crystal; symmetry; method; bulk modulus [GPa]
Ta1 Zn3; #123; HSE06; 118